First-principles data

Formula  Symmetry  System  experiment  Functional  Remark  Result
monoclinic Li2ZnGeS4  Pc, No. 7  aluminum substitutional on germanium (Al_Ge), on 1 of 8 sublattice sites  undoped Li2ZnGeS4 (β, monoclinic, Pc): band gap 3.49 eV  HSE06  -  calculated largest spacing between adjacent energy levels near the Fermi level 3.766 eV; calculated HOMO-LUMO energy gap ΔE_HL 0.000 eV
tetragonal Sc2CuGa2  P4/mbm, No. 127  (100) facet, 12.9 Å slab  -  HSE12s  doubtful: it includes the strain energy of another functional's geometry  surface energy γ 1.63 J/m2